Q: What does LAK on r²SCAN geometries give for an In atom (bonded to 5 O; 2.96 Å from the defect) at interstitial H (charge -1; as a hydroxyl; nearest metals Zn at 2.4 Å, In at 2.5 Å, Zn at 2.8 Å, Zn at 2.8 Å and Zn at 2.9 Å) in indium zinc oxide (amorphous, 2 In per 1 Zn) (remark: such values missed their lab check, which had only other elements; a learned potential made the glass; it may ionize in a larger cell; metals trap two of the electrons, and in HSE06 such forms are almost never as stable as charge +1; includes a lasting rearrangement of the glass)?
A: The quadrupole coupling constant C_Q of ¹¹⁵In is -126 MHz.

Q: What does r2SCAN give for fcc Cu, Σ5 (310)[001] symmetric tilt GB (tensile test normal to the boundary, 0 K, zero in-plane strain, 40-site bicrystal, min. width 3.6 Å, GB separation 12 Å, 520 eV cutoff, strain defined on the clean bicrystal length)?
A: The length of the Cu–Cu bond that lengthens most under the load, at the highest stress is 4.07 Å, the radius of the largest void, to the nearest nucleus, at the highest stress is 2.2 Å and the greatest lateral slip between neighboring atoms at the critical strain (peak stress) is 0.2 Å.

Q: What does DD-r²SCAN give for a N–Mo defect pair (N$_{\mathrm{O}}$–Mo$_{\mathrm{In}}$) in c-indium(III) oxide (ground-state configuration in each charge state) (remark: its two charges lie on unlike sites or axes; not checked against measurements)?
A: The (2+/1+) level relative to the valence band maximum is 2.55 eV, the pressure coefficient of the (+2/+1) transition level relative to the valence band maximum is -12 meV/GPa and the d[E$_C$ − ε(+2/+1)]/dP is 47 meV/GPa.

Task: estimate the optB88-vdW on rev-vdW-DF2 geometries result for an ordered monolayer of the sulfonic acid C10H5F17O3S (R-SO3H → RSO3* + ½ H2, R = 1H,1H,2H,2H-perfluorodecyl) on (111) face of bare gold (surface density 3.43 molecules per nm², 1 in each cell) (remark: this kind of calculation missed its lab check; such changes were mostly too negative; noisy by about 0.05 eV; without the herringbone reconstruction).
Answer: change in work function after coating (Δφ) 1.33 eV

Task: estimate the RPBE//r²SCAN+rVV10 result for the ligand transfer O* + PCl3 → O-PCl2* + Cl*, which hands Cl to a top Y atom (originally bonded to 5 O) on bare bixbyite Y2O3(111) (1.94 nm² cell) (remark: not checked against measurements).
Answer: initial-state adsorption energy E$_{ads}$ (negative values indicate binding) 0.09 eV

Q: What does DD-r²SCAN give for a C–P defect pair (C$_{\mathrm{i}}$–P$_{\mathrm{C}}$) in 4H-silicon carbide [P6$_3$mc, no. 186] (at the h site of C, total magnetic moment 0 μ_B for q = +1 and 1 μ_B for q = 0) (remark: may be a broken-symmetry spin state; it has rearranged away from the named sites)?
A: The mass-weighted atomic displacement between the relaxed +1 and 0 charge states is 4.52 amu^½ Å and the largest shift in atomic position between the relaxed +1 and 0 charge states is 0.54 Å.

Q: What does optB88-vdW//rev-vdW-DF2 give for Zn(C$_2$H$_5$)$_2$* on Ir(111) at an acac precoverage of 3.1 nm⁻² (1.61 nm² cell, acac: acetylacetonate) (remark: the same calculation in rev-vdW-DF2 missed its lab check on clean surfaces; it may split as it lands; the layer has a lower arrangement that the search missed; the search may have missed a lower arrangement of the layer)?
A: The adsorbate binding energy (negative = attractive) is -0.64 eV.

Task: estimate the ωB97M-V//ωB97X-D3(BJ) result for the gas-phase dissociative ionization e⁻ + La(NMe2)3 → La(NMe2)2 + NMe2⁺ (rearranged) + 2 e⁻ (remark: not checked against measurements).
Answer: thermodynamic threshold energy at 0 K 9.22 eV

Task: estimate the G0W0@ωB97X-D3(BJ)//ωB97X-D3(BJ) result for gaseous BrF2 (name: bromine difluoride) (remark: not checked against measurements).
Answer: BE of occupied level 1 (levels counted from the highest, degeneracies grouped) 12.0 eV, BE of occupied level 2 (levels counted from the highest, degeneracies grouped) 12.4 eV, BE of occupied level 3 (levels counted from the highest, degeneracies grouped) 12.5 eV, BE of occupied level 4 (levels counted from the highest, degeneracies grouped) 14.1 eV, BE of occupied level 5 (levels counted from the highest, degeneracies grouped) 14.5 eV and BE of occupied level 6 (levels counted from the highest, degeneracies grouped) 15.3 eV

Task: estimate the transition-state theory on r²SCAN+rVV10 result for the reaction Hf-O + H2S → Hf-SH + H-O of one molecule with one Hf-O bond in amorphous HfSiO4 (at one 2.06 Å bond picked as typical, with the attacked Hf bonded to 6 O, and the leaving O to 3 Hf at angles of 111° and 115° to the bond) (remark: not checked against measurements; a learned potential made the glass; other bonds change too; the attacked bond doesn't fully break; no tunnelling or back reaction).
Answer: log10 prefactor (s⁻¹, incl. ZPE term, 25 °C) 14.5, log10 prefactor (s⁻¹, incl. ZPE term, 400 °C) 13.7 and log10 prefactor (s⁻¹, incl. ZPE term, 900 °C) 13.5

Q: What does DD-r²SCAN give for a vacancy–Ti defect pair (V$_{\mathrm{O}}$–Ti$_{\mathrm{Mg}}$) in B1 magnesium oxide (ground-state configuration in each charge state) (remark: not checked against measurements)?
A: The relaxation volume in charge state -1 with the Fermi level at the valence band maximum is 8.3 Å³ and the defect relaxation volume in charge state -1 at E$_F$ = E$_{CBM}$ is -2.1 Å³.

Task: estimate the PBE0-D3(BJ)//ωB97X-D3(BJ) result for an intermediate of the gas-phase protolysis Ru(C2H5)Cp(CO)2 + H2O2 → Ru(OOH)Cp(CO)2 + C2H6 (singlet, in which the incoming O or N is bound to a CO's carbon) (remark: not checked against measurements).
Answer: ΔH(298 K) relative to separated reactants 14.5 kJ mol⁻¹

Q: What does PBE0-D3(BJ)/SMD//B3LYP-D4 give for the aqueous cleavage of the Si-O bond of Si(OSiH3)F2-OSiH3 (a cluster model of SiO2) by F⁻ (3 further explicit waters, etchant at 1 mol/L, an alternative to the lowest path found, associative path) (remark: this method missed its lab check)?
A: The Gibbs free energy of activation ΔG‡ at 25 °C for the greatest climb from the reactants or any previously reached minimum is 52.7 kJ mol⁻¹.

Task: estimate the PBEsol at r²SCAN's lattice result for a H–Si defect pair (H$_{\mathrm{i}}$–Si$_{\mathrm{Ge}}$) in rutile germania [P4$_2$/mnm, no. 136] (charge +1, Cs symmetry, local vibrational mode: the highest of 4, mainly a stretch of O-H) (remark: rough, as the stretch pulls hard on its neighbours).
Answer: harmonic vibrational wavenumber 3011 cm⁻¹

Q: What does LC-ωPBE-D3(BJ)/SMD//B3LYP-D4 give for the cleavage of the Si–Ge bond by HF in water for the Si(GeH$_3$)(OH)$_2$-GeH$_3$ cluster model of SiGe (no further explicit waters, etchant at 1 mol/L, an alternative to the lowest path found, dissociative path) (remark: this method missed its lab check; ωB97M-V's barriers for Ge and SiGe are far above those from measured etch rates)?
A: The Gibbs free energy of activation ΔG‡ at 25 °C for the greatest climb from the reactants or any previously reached minimum is 170.7 kJ mol⁻¹.

Task: estimate the rev-vdW-DF2 result for the reaction MoOCl3* + Al* → MoOCl2* + AlCl* on Mo(110) precovered with 14.3 Al per nm² (1.12 nm² cell) (remark: this method missed its lab check on clean surfaces' barriers; it may split as it lands).
Answer: E$_a$ relative to separately adsorbed reactants 0.73 eV

Q: What does r2SCAN give for an O atom (bonded to 3 In; 3.70 Å from the defect) at an O vacancy (charge 0; the missing O was bonded to 2 In and 2 Zn; nearest metals In at 1.8 Å, Zn at 1.8 Å, Zn at 2.5 Å, In at 2.7 Å and Zn at 3.1 Å) in amorphous In-Zn oxide (In:Zn = 1:2) (remark: such values missed their lab check; a learned potential made the glass)?
A: The ¹⁷O NMR quadrupolar coupling parameter C_Q is 3.64 MHz and the η$_Q$ is 0.74.

Task: estimate the harmonic transition-state theory on optB88-vdW//rev-vdW-DF2 result for the reaction Rh(EtCp)(chd)* → Rh(chd)* + (EtCp)* on Rh(211) precovered with 7.9 O per nm² (1.78 nm² cell, chd: 1,3-cyclohexadiene) (remark: the same calculation in rev-vdW-DF2 missed its lab check on clean surfaces' barriers; the layer rearranges into a higher form than its reference, and a lower one may exist; an adsorbate's ring lies on the surface, and has nearly left its metal; a lower path may have been missed; may be too fast, as any rise to the separated fragments isn't counted).
Answer: log10 of the forward rate coefficient in s⁻¹ at 200 °C 7.0, log10 of the forward rate coefficient in s⁻¹ at 300 °C 8.1 and log10 of the forward rate coefficient in s⁻¹ at 400 °C 8.9

Q: What does r²SCAN-D4//ωB97X-D3(BJ) give for the gas-phase ligand exchange Ta(CH3)3Cl2 + GeH4 → TaH(CH3)3Cl + GeH3Cl (remark: not checked against measurements)?
A: The reaction enthalpy ΔH$_r$ (298 K) is 122.5 kJ mol⁻¹.

Q: What does HSE06 ΔSCF on r²SCAN+rVV10 geometries give for a surface Al atom (bonded to 3 N and F; 1.8 Å below the adsorbate-free surface's top heavy atom; one of 2 alike) beside intact adsorbed MeOH on AlN(0001), with three F for every four top Al atoms (coverage 1.00 per nm²) (remark: its lab check passed, but had no case like this; the slab has an unscreened polarization field; the slab's own field lowers the top's lines by roughly 0.55 eV against the substrate's; its calibration, in a metal, may not carry over; a bond of the surface opens)?
A: The E$_B$(Al 2p3/2) (adsorbate-free surface E$_{vac}$ = 0, calibrated to one experimental line) is 81.10 eV.

Task: estimate the ωB97X-D3(BJ) result for the gas-phase ligand exchange TiHBr3 + BH3 → TiH2Br2 + BH2Br.
Answer: newly formed Ti–H bond distance in product 1 1.67 Å, BO_Mayer(Ti–H) of the new bond in product 1 0.97, q_Ti (Hirshfeld, product 1) 0.41 e, length of the newly formed B–Br bond in the second product 1.89 Å, Mayer bond index for the B-Br bond formed in the second product 1.34 and Hirshfeld atomic charge of B in the second reaction product 0.15 e

Q: What does transition-state theory with Eckart tunneling on ωB97M-V//ωB97X-D3(BJ) give for the gas-phase protonolysis CrO$_2$Cl$_2$ + HN(CH$_3$)$_2$ → CrO$_2$(N(CH$_3$)$_2$)Cl + HCl (remark: this method missed its lab check on rates)?
A: The log10 rate constant (cm3 molecule-1 s-1, 100 °C, high-P limit) is -19.1, the log10 rate constant (cm3 molecule-1 s-1, 200 °C, high-P limit) is -18.1, the log10 rate constant (cm3 molecule-1 s-1, 300 °C, high-P limit) is -17.5 and the log10 rate constant (cm3 molecule-1 s-1, 400 °C, high-P limit) is -17.0.

Q: What does LDA give for monoclinic (P21/c) HfO$_2$ where Sc occupies 6.25% of the cation sites and H occupies 3.12% of the anion sites (no applied stress, one SQS realization with cell contents Hf$_{30}$Sc$_2$O$_{62}$H$_2$)?
A: The mean static dielectric constant at fixed strain is 17.0, the lowest eigenvalue of the clamped static dielectric tensor is 14.2, the intermediate principal clamped static permittivity ε^S is 17.7 and the maximum principal value of the clamped static dielectric tensor (constant strain) is 19.2.

Q: What does PBEsol ΔSCF on r²SCAN+rVV10 geometries give for an N atom (bonded to 2 H and C, and to Hf of the surface; donating an H bond to O) of intact adsorbed aniline on fluorinated monoclinic HfO2(001), with 7.6 bridging F per nm² (coverage 0.95 per nm²) (remark: its lab check passed, but had no case like this; one of several forms of this termination; the surface is metastable, as it has a lower form)?
A: The E$_B$(N 1s) (adsorbate-free surface E$_{vac}$ = 0, calibrated to one experimental line) is 405.87 eV.

Task: estimate the ωB97M-V/SMD//B3LYP-D4 result for the aqueous cleavage of the Si-O bond of Si(CH3)(OH)2-OSiH3 (a cluster model of a low-k organosilicate) by water (helped by acetic acid) (3 extra explicit H2O, [etchant] = 1 M, associative pathway) (remark: this method missed its lab check; the change with temperature is unreliable).
Answer: Gibbs free energy of activation ΔG‡ at 80 °C for the greatest climb from the reactants or any previously reached minimum 106.3 kJ mol⁻¹ and log10 of the per-bond transition state theory rate in s⁻¹ at 80 °C in 1 M etchant -2.8

Q: What does HSE06 on r²SCAN geometries give for a Zn atom (bonded to 4 O; 2.40 Å from the defect) at interstitial H (charge +1; as a hydroxyl; nearest metals Zn at 2.3 Å, Zn at 2.4 Å, Zn at 2.6 Å, Zn at 2.7 Å and Zn at 2.8 Å) in amorphous In-Zn oxide (In:Zn = 1:5) (remark: such values missed their lab check; a learned potential made the glass; includes a lasting rearrangement of the glass)?
A: The ⁶⁷Zn C_Q is -20.4 MHz.

Q: What does rev-vdW-DF2 give for cyclo[CCH2CHCHCH] adsorbed on Hf/N-terminated HfN(100) (remark: this method missed its lab check)?
A: The ΔE$_{form}$ (ref. CH$_4$(g) and H$_2$(g)) is 5.33 eV.

Q: What does ωB97M-V/C-PCM//B3LYP-D4 give for the cleavage of the Si–O bond by HF in water for the Si(OH)$_2$F-OSi(OH)$_3$ cluster model of SiO$_2$ (2 extra explicit H2O, [etchant] = 1 M, associative pathway) (remark: this method missed its lab check; the change with temperature is unreliable)?
A: The log10 of the per-bond transition state theory rate in s⁻¹ at 80 °C in 1 M etchant is 3.9.

Task: estimate the HSE06 on r²SCAN geometries result for InSb:Be (F-43m, N_Be = 4.5×10²⁰ cm⁻³, 3.12% of In sites) (periodically repeated neutral impurity, at the pure host's r2SCAN+rVV10 lattice constants, SOC not included) (remark: not checked against measurements).
Answer: Fermi level position below the VBM in a rigid-band model of the undoped host with the same number of holes 0.203 eV and density of states at E$_F$ with the host bands unperturbed and E$_F$ shifted to give the same hole concentration 3.5e+21 per eV per cm³

Task: estimate the r2SCAN result for a vacancy–Fe defect pair (V$_{\mathrm{N}}$–Fe$_{\mathrm{Ga}}$) in α-gallium nitride (total spin moment of 5 μB in the +1 charge state and 4 μB in the 0 charge state) (remark: this method missed its lab check).
Answer: (1+/0) level relative to the valence band maximum 1.18 eV and donor ionization energy (1+/0) 1.19 eV

Task: estimate the HSE06 result for N on O's site next to O on N's site in Si2N2O [Cmc21] (charge -1, spin 1/2, about C1 symmetry, nucleus: N with 3 Si at 1.72 to 1.75 Å, 1.75 Å from the atom with the most spin, the higher in isotropic coupling's size of 2 such) (remark: this charge is never the stable one).
Answer: principal component of A(¹⁴N) with the smallest absolute value 21.5 MHz, ¹⁴N principal hyperfine coupling constant (middle by magnitude) 21.7 MHz, A(¹⁴N) principal value (largest in magnitude) 31.2 MHz and core-polarization correction to the ¹⁴N Fermi-contact hyperfine coupling -2.56 MHz

Task: estimate the transition-state theory with Eckart tunneling on CCSD(T)//ωB97X-D3(BJ) result for the gas-phase oxidative addition IrCl3 + N2H4 → Ir(NH2)2Cl3 (remark: the same calculation in ωB97M-V missed its lab check on rates; needs a change of spin, so may be far slower; overstated, as the saddle lies below the reactants; may be far slower at low pressure; strong spin-orbit coupling is left out; its basis overbinds saddles with such heavy atoms, so the barrier is probably too low).
Answer: triplet-channel log₁₀[k$_∞$(100 °C)/(cm³ molecule⁻¹ s⁻¹)] -9.8, triplet-channel log₁₀[k$_∞$(200 °C)/(cm³ molecule⁻¹ s⁻¹)] -10.7, triplet-channel log₁₀[k$_∞$(300 °C)/(cm³ molecule⁻¹ s⁻¹)] -11.4 and triplet-channel log₁₀[k$_∞$(400 °C)/(cm³ molecule⁻¹ s⁻¹)] -11.8